Computed values

When Ca4Ga6O13 [I-43m] is calculated with HSE12s, the CBM effective mass is 0.43 m_0.
We ran LAK on Ba2MgSe3 [Immm] and found that its CBM effective mass is 0.45 m_0.
We ran optPBE-vdW on trigonal ordered SnS$_{1.5}$Te$_{0.25}$Se$_{0.25}$ [P3m1] and found that its CBM effective mass is 0.44 m_0.
When monoclinic ordered Mg$_{1.5}$Cd$_{0.5}$BeTe$_{3}$ [Cm] is calculated with optPBE-vdW, the CBM effective mass is 0.17 m_0.